Computed values

## (In, Ta) co-doped BaTiO₃ perovskite (1 In and 1 Ta on Ti sites per 8 f.u.), minimum-energy configuration among those examined, no residual stress, sp. gr. Cm
r²SCAN+rVV10 results
remark: not checked against measurements
normalised weight w_O at the valence band edge: 0.99
normalised weight w_Ti at the conduction band edge: 0.77
normalised weight w_Ta at the conduction band edge: 0.14
normalised weight w_O at the conduction band edge: 0.07

## rock-salt MgO with 2 Ge for Mg and 2 Mg vacancies per 16 formula units, most stable of the configurations tested, unstressed P4mm structure
r²SCAN+rVV10 results
remark: not checked against measurements
normalised weight w_O at the valence band edge: 0.97
normalised weight w_O at the conduction band edge: 0.48
normalised weight w_Ge at the conduction band edge: 0.43
normalised weight w_Mg at the conduction band edge: 0.10

## (001) rs-MgO/rs-BeO SL, 2 and 1 cation planes in turn, stress-free, space group Cm
r²SCAN+rVV10 results
remark: not checked against measurements; the rock-salt cell is probably only metastable; functionals give different forms of the rock-salt cell
normalised weight w_O at the valence band edge: 0.96
normalised weight w_O at the conduction band edge: 0.52
normalised weight w_Mg at the conduction band edge: 0.27
normalised weight w_Be at the conduction band edge: 0.21